First-principles data

| Crystal | Case | Theory | Remark | C_Q(⁶⁷Zn) [MHz] |
|---|---|---|---|---|
| In-Zn-O in the amorphous phase (In:Zn at. ratio 1:5) | Zn atom (bonded to 4 O; 2.87 Å from the defect) at interstitial H (charge -1; as H on metal; nearest metals Zn at 1.6 Å, Zn at 1.7 Å, Zn at 2.9 Å, Zn at 3.2 Å and Zn at 3.2 Å) | LAK on r²SCAN geometries | such values missed their lab check; a learned potential made the glass; usually not the lowest form at this charge; includes a lasting rearrangement of the glass | 8.6 |